- a free-standing (110) film of 4 cation layers cut from non-polar orthorhombic (Pbcn) Hf0.5Zr0.5O2, indexed on a 5.0 × 5.7 × 5.2 Å cell, Hf and Zr in alternate planes, bare: HSE06 on r2SCAN+rVV10 geometries (remark: not checked against measurements; the k-mesh can miss a band edge) electron affinity from the bulk CBM, averaged over both surfaces 1.31 eV
- dicopper oxide (Cu2O) [Pn-3m], O vacancy defect, lowest-energy configuration for each charge state: HSE06 (remark: not checked against measurements) isotropic elastic dipole in charge state 0 (positive for lattice expansion) -12.9 eV
- gaseous SiOF2, name: difluorooxosilicon: ωB97X-D3(BJ) vibrational zero-point energy 0.264 eV
- OH-covered amorphous HfO2 (6.7 nm⁻²) at a HCl coverage of 5.0 nm⁻², reaction HCl(g) → HCl(surface, split or whole), in-plane supercell area: 1.20 nm2: HSE06//r2SCAN+rVV10 (remark: not checked against measurements; a rebuilt layer, which a real surface needn't reach; one patch of a glass that a learned potential made) coverage-averaged reaction energy, 0 → this coverage -0.95 eV, mean energy change of the reaction on going from 3.3 nm⁻² to this coverage -0.63 eV
- MoCl5* + B* -> MoCl4* + BCl* on Mo (321): rev-vdW-DF2 (remark: the barrier may be far too high, as the path may not begin at the reactant's lowest pose; further bonds break past the saddle) stretched Mo-Cl bond length in the TS geometry (bond breaking) 2.60 Å, d(Cl–B) at the transition state for the incipient bond 2.25 Å, magnitude of the TS imaginary frequency with the slab atoms held fixed 46 cm⁻¹, net Bader charge of the adsorbate at the transition state -2.17 e, zero-point energy correction to the forward activation energy -0.01 eV
- Si(001)-(2×1) with no spectator adsorbates around the reaction site, reaction Al(CH3)2* → AlCH3* + CH3* (decomposition of an adsorbed fragment; the group's CH3 moves to a surface Si atom that is three or more bonds from its site, and its Al atom bonds to a surface Si atom that is two bonds from its site) at the two atoms of one dimer (Si-Al(CH3)2 and Si-CH3), 2.36 nm² simulation cell: transition-state theory on rev-vdW-DF2//r2SCAN+rVV10 (remark: r2SCAN+rVV10 missed its lab check on barriers; a state with two lone dangling bonds may have a lower, spin-polarized form; the surface rearranged as it relaxed) log10 k_IS→TS (k in s⁻¹, IS = start of the path) at 400 °C 9.7, log10 k_IS→TS (k in s⁻¹, IS = start of the path) at 600 °C 10.3, log10 k_IS→TS (k in s⁻¹, IS = start of the path) at 800 °C 10.7, log10 k_IS→TS (k in s⁻¹, IS = start of the path) at 1000 °C 11.0
- amorphous phase of Al2O3, reaction Al-O + H2S → Al-SH + H-O of one molecule with one Al-O bond, representative scissile bond of 1.75 Å, attacked Al center 4-fold coordinated by O, departing O 3-fold by Al, angled 123° and 132° from that bond: PBE0-D3(BJ) on r2SCAN+rVV10 geometries (remark: the same calculation in r2SCAN+rVV10 missed its lab check on reaction energies; a learned potential made the glass; other bonds change too; the search is unsure in glasses with a metal; the attacked bond doesn't fully break) ΔE_rxn (vs. free molecule + empty glass, negative = favourable) 2.76 eV
- amorphous oxide with a metal composition of In:Ga:Zn = 1:1:4, O atom (bonded to 1 Ga and 2 Zn; 2.96 Å from the defect) at an O vacancy (charge +2; the missing O was bonded to 1 In and 3 Zn; nearest metals Zn at 2.4 Å, Zn at 2.4 Å, Zn at 2.4 Å, In at 2.6 Å and Zn at 3.1 Å): HSE06 on r2SCAN geometries (remark: such values missed their lab check; a learned potential made the glass; includes a lasting rearrangement of the glass) ¹⁷O quadrupolar coupling constant C_Q 3.58 MHz
- reaction HCl + Ge(OH)4 → H2O + GeCl(OH)3 in aqueous solution, in pure water, 1 M undissociated molecules, continuum solvation only: DLPNO-CCSD(T)/CBS//B3LYP-D4 plus ωB97M-V/SMD solvation (remark: checked against only a few measurements) Δ_rG(25 °C) -25.0 kJ/mol
- bare W(110) slab, tetrakis(dimethylamido)hafnium adsorbed on a full inhibitor layer of acetic acid (bound by AcOH → C2H3O2* + ½ H2; 7.4 per nm²), supercell area 1.48 nm², p_gas = 10 Pa: transition-state theory on r2SCAN+rVV10 (remark: not checked against measurements; with estimated vibrations) log10(θ) at adsorption-desorption equilibrium for the intact molecule, 250 °C, reactions ignored -10.3
- cleavage of the GeH(OH)2–OH bond in gas-phase GeH(OH)3: B2GP-PLYP-D3(BJ)//ωB97X-D3(BJ) (remark: not checked against measurements) BDE at 0 K 4.51 eV
- amorphous oxide with a metal composition of In:Ga:Zn = 5:1:6, Zn atom (bonded to 4 O; 3.87 Å from the defect) at an O vacancy (charge 0; the missing O was bonded to 3 In and 1 Zn; nearest metals In at 1.5 Å, Zn at 1.8 Å, In at 2.3 Å, In at 2.9 Å and Zn at 3.3 Å): r2SCAN (remark: not checked against measurements; a learned potential made the glass; with the core hole its sign may differ) initial-state contribution to the Zn 1s binding energy shift from the average over Zn atoms in the defect-free film 0.11 eV, initial-state zinc 1s core-electron binding energy minus that of the same atom without the defect 0.07 eV
- O3_ads on iridium (211): RPBE//rev-vdW-DF2 (remark: the same calculation in rev-vdW-DF2 missed its lab check on binding energies; a stray imaginary mode, so a lower structure may lie near; some starts fell apart, so it may be short-lived) harmonic Gibbs free energy of adsorption at 10 Pa and 200 °C -1.81 eV, harmonic Gibbs free energy of adsorption at 10 Pa and 300 °C -1.58 eV, harmonic Gibbs free energy of adsorption at 10 Pa and 400 °C -1.36 eV
- 2H-aluminum nitride, Al-site Be neighboring an Al vacancy defect, most stable configuration on the diffusion path: r2SCAN (remark: the pair may not be bound; a rival form or path lies close; not checked against measurements) lowest of the three principal elastic dipole components, charge -4, Fermi level pinned to the VBM (positive = lattice dilation) -23.0 eV, middle eigenvalue of the elastic dipole tensor, charge state -4, E_F at the valence band maximum (positive for lattice expansion) 22.1 eV, elastic dipole tensor, max. principal value (q = -4, E_F at VBM, > 0 for expansion) 23.0 eV
- zinc-blende InP [F-43m], Ru on In's site, charge +1, no free-carrier scattering, 1e20 defects/cm³: PBEsol (partly with r2SCAN force constants) + T-matrix and Boltzmann transport (remark: the same calculation in r2SCAN missed its lab check on dopants that give free carriers; the defect's scattering is probably a little low; from a small supercell, whose images affect the defect strongly) phonon thermal conductivity k_ph at 300 K for a Casimir length of 20 nm 3.55 W m-1 K-1, phonon thermal conductivity k_ph at 300 K for a Casimir length of 100 nm 7.68 W m-1 K-1, phonon thermal conductivity k_ph at 300 K for a Casimir length of 1000 nm 16.2 W m-1 K-1
- dissociation of IrS2 into IrS and S in the gas phase: ωB97M-V//ωB97X-D3(BJ) (remark: not checked against measurements; spin-contaminated) BDE at 0 K 3.84 eV
- amorphous SiO2 with 4.1 OH/nm², reaction CH3O3S* + H2O → MeSO3H + OH* at a full inhibitor layer of methanesulfonic acid (bound by MeSO3H + OH* → CH3SO3* + H2O; 3.4 per nm²), supercell area 1.45 nm², p_gas = 10 Pa: transition-state theory on HSE06-D3(BJ)//r2SCAN+rVV10 (remark: r2SCAN+rVV10 missed its lab check on layers' densities and losses; one patch of a glass that a learned potential made; the slab has a lower form) Arrhenius parameter E_a for the rate constant from the adsorbed state at 250 °C 0.96 eV, log10 of the first-order rate constant for reaction of the adsorbed species, in s⁻¹, at 250 °C 1.3, log10 k_r (reverse reaction, k_r in s⁻¹) at 250 °C 6.2, Arrhenius activation energy for desorption of the gaseous product at 250 °C 0.63 eV, log10 of the rate coefficient for desorption of the gaseous product in s⁻¹ at 250 °C 11.6, log10 of the reaction probability per impingement at T = 250 °C -9.5
- cleavage of the Ni(CO)2–PH3 bond in gas-phase Ni(CO)2(PH3): ωB97M-V//ωB97X-D3(BJ) (remark: not checked against measurements) BDE at 0 K 1.08 eV
- ruthenium metal (Ru) [P63/mmc], Ag diffusing by the vacancy mechanism, substitutional on the Ru site, paired with V_Ru: r2SCAN Bader charge of Ag in the lowest-energy configuration -0.11 e, m_Ag, lowest-energy state 0.0 μB, relaxation volume Ω_rel of the lowest-energy state -1.2 Å³, minimum Ag-Ru distance in the ground state 2.65 Å
- the gas-phase abstraction Pt(CH3)2(cod) + CH3 → Pt(cyclo[CH2CH2CHCHCH2CHCHCH])(CH3)2 + CH4, cod: 1,5-cyclooctadiene: ωB97M-V//ωB97X-D3(BJ) Eckart transmission coefficient for the highest-energy transition state at 100 °C 5.8, Eckart transmission coefficient for the highest-energy transition state at 200 °C 2.8, Eckart transmission coefficient for the highest-energy transition state at 300 °C 2, Eckart transmission coefficient for the highest-energy transition state at 400 °C 1.7
- isolated neutral B–Mo atom pair, lowest electronic state found, classical scattering, repulsive part of the potential, Mo projectile on a stationary B target, lab-frame energy: scalar-relativistic r2SCAN (remark: not checked against measurements) nuclear stopping cross-section ε_n at an incident energy of 988 eV 421 eV Å², nuclear stopping cross-section ε_n at an incident energy of 2963 eV 723 eV Å², nuclear stopping cross-section ε_n at an incident energy of 9876 eV 1090 eV Å², nuclear stopping cross-section ε_n at an incident energy of 29628 eV 1400 eV Å²
- atomic H adsorbed on GaN(10-10), with one OH on each top Ga and one H on each top N, 1.01 adsorbates per nm²: r2SCAN+rVV10 (remark: a self-trapped state could be lower; the gap nearly closes, so it's sensitive to the cell and method) adsorbate net charge from Bader analysis 0.64 e, change in vacuum level on adsorption -1.49 eV, absolute value of the Hirshfeld magnetic moment on the adsorbate 0.01 μB
- reduced-density amorphous InGaZnO4 (ρ = 5.53 g cm⁻³), Zn atom (bonded to 5 O at 1.92 to 2.24 Å), undefected host, quenched structure no. 6: r2SCAN (remark: such values missed their lab check; a learned potential made the glass) ⁶⁷Zn quadrupole coupling C_Q (eQV_zz/h) -23.7 MHz, asymmetry η_Q of the quadrupole coupling tensor 0.83
- amorphous InGaO_x (In/Ga = 1/1), metal atom (of those within 4 Å) whose 1s level changes most at an O vacancy (charge +2): r2SCAN ΔSCF (remark: not checked against measurements; a learned potential made the glass; some sites include a lasting rearrangement of the glass) 1σ spread of the Ga 2p core-level binding-energy shift over 6 sites where that atom is Ga 0.49 eV, 1σ spread of the In 3d core-level binding-energy shift over 10 sites where that atom is In 0.52 eV
- carbon-doped oxide (SiCOH) with one CH3 for every three Si (amorphous Si30C10O55H30 model), reaction Si-O + NH3 → Si-NH2 + H-O of one molecule with one Si-O bond, breaking one 1.62 Å bond, chosen for its low saddle-point energy, between an attacked Si with 4 O ligands and a leaving O linking 2 Si at an angle of 122°: rev-vdW-DF2 on r2SCAN+rVV10 geometries (remark: not checked against measurements; the glass is a bond-switching model; the starting state may be no true minimum) energy of the unreacted molecule adjacent to the bond vs. the isolated molecule and guest-free glass -0.42 eV
- TiN(111) with θ(O) = 1 at the next N sites and θ(H) = 1/3 on top of the O, reaction O-H* + Si(nPr)(OMe)3 → O-Si(nPr)(OMe)2* + MeOH (Si(nPr)(OMe)3 = trimethoxy(propyl)silane), 0.93 nm² periodic slab model: r2SCAN+rVV10 (remark: this method missed its lab check on barriers) transition-state energy relative to the separated reactants -0.33 eV
- gas-phase dissociative ionization e⁻ + HfCpCl → HfCp⁺ + Cl + 2 e⁻: PBE0-D3(BJ)//ωB97X-D3(BJ) (remark: not checked against measurements; a ground state's spin is unsure) thermochemical threshold E_th(0 K) 11.37 eV
- a-Si3N4 with 4.3 NH2/nm² and 4.3 NH/nm², reaction CoCp(CO)2 → CoC7H5O2* (in which the surface's Si-N bond parts; CoCp(CO)2 = dicarbonyl(cyclopentadienyl)cobalt), 1.16 nm² periodic slab model: r2SCAN+rVV10 (remark: one patch of a glass that a learned potential made; the slab has a lower form) O–Si separation at the saddle point for the bond that forms 2.30 Å, C–N separation at the saddle point for the bond that forms 1.56 Å, d_TS(Si–N) of the bond cleaved in the reaction 1.89 Å, lower bound on the imaginary frequency along the reaction coordinate at the transition state 162 cm⁻¹
- aqueous conversion of [Cu(C3H4N2)2]⁺ (linear, singlet, ligand bound by 2 ring N, protonated at ring N ×2) to [Cu(C3H4N2)2(H2O)]⁺ (T-shaped, singlet, ligand bound by 2 ring N, protonated at ring N ×2), balanced by liquid water; ligand, in any protonation state: pyrazole: r2SCAN-D4/SMD//B3LYP-D4 with no outer waters (remark: not checked against measurements) ΔG° at 25 °C 5.2 kJ/mol
- amorphous InZnO_x (In/Zn = 1/3), Zn atom (bonded to 4 O at 1.88 to 2.02 Å), undefected host, quenched structure no. 1: r2SCAN with semicore states (remark: such values missed their lab check; a learned potential made the glass) ⁶⁷Zn quadrupole coupling C_Q (eQV_zz/h) -16.2 MHz
- splitting of surface-bound CH3O into surface-bound HCHO and one hydrogen adatom on the molybdenum/silicon-terminated (110) face of tetragonal MoSi2: rev-vdW-DF2 (remark: not checked against measurements) energy change of the surface reaction, each species adsorbed on its own -0.02 eV
- gas-phase dissociative electron attachment e⁻ + WF5(OEt) → WF5 + OEt⁻: PBE0-D3(BJ)//ωB97X-D3(BJ) (remark: not checked against measurements) thermochemical threshold E_th(0 K) 2.33 eV